Computed values

Na2ZrSeO6 (space group R-3, No. 148), using the Na2ZrTeO6 cell parameters by MACE-MPA-0 (machine-learned potential) → compression modulus 90 GPa
Fe2Pt7 (space group Fmmm) by PBEsol → compression modulus 259 GPa
tantalum palladium antimonide Ta2PdSb3 (space group P-4m2, No. 115) by r2SCAN → compression modulus 141 GPa
Zr2Pt7 (space group C2/m) by EAM (force field) → compression modulus 184 GPa
silver mercury gallium telluride AgHg2GaTe4 (space group I-4, No. 82) by MACE-MPA-0 (machine-learned potential) → compression modulus 34 GPa
ordered Sc0.6Ga0.4N (space group I-4m2, No. 119) by PBEsol → compression modulus 160 GPa
MgHgPb2As4 (space group I-4), on the lattice of MgHgSn2As4 by GAM → compression modulus 45 GPa
MgMn2SSe2 (space group Imm2, No. 44) by MACE-MPA-0 (machine-learned potential) (remark: not the ground state) → compression modulus 45 GPa
Au-Cu-In-Sn compound AuCuIn2Sn4 (space group P3m1, No. 156) by PET-MAD-S 1.6 (machine-learned potential) → compression modulus 60 GPa
ScPdLiAl (space group I-4m2) by BEEF-vdW → compression modulus 88 GPa
NaLiWO4 (space group I-4) by PET-OMat-S (machine-learned potential) → compression modulus 28 GPa
barium nickel silver silicide Ba2NiAg3Si2 (space group P3m1, No. 156), using the Ba2NiCu3Si2 cell parameters by PBEsol → compression modulus 101 GPa
Ni-Al-Cu compound NiAl2Cu5 (space group Pmmm, No. 47) by PET-OMat-S (machine-learned potential) → compression modulus 136 GPa
Cd3Hg3S2Te4 (space group Pm, No. 6) by PET-OMat-S+D3(BJ) (machine-learned potential) → compression modulus 43 GPa
Hf-Cd-Mg compound HfCdMg2 (space group P4/mmm, No. 123), using the TiCdMg2 cell parameters by BEEF-vdW → compression modulus 81 GPa
platinum zirconium oxide Pt2Zr2O (space group P4/mmm, No. 123) by BEEF-vdW → compression modulus 167 GPa